{"formula": "aminated m-HfO2(001) (3.8 μ-NH2 nm⁻², 3.8 μ-OH nm⁻²)", "case": "F atom (bonded to 2 Hf of the surface) of reacted MoF6 (split into F5Mo (on O) and F (on Hf)), coverage 0.95 per nm²", "xc": "r2SCAN ΔSCF on r2SCAN+rVV10 geometries", "remark": "its lab check passed, but had no case like this; the surface is metastable, as it has a lower form; other products may be lower", "binding energy E_b of the fluorine 1s level with respect to the vacuum level of the surface without adsorbates (calibrated to one measured line) [eV]": 689.51}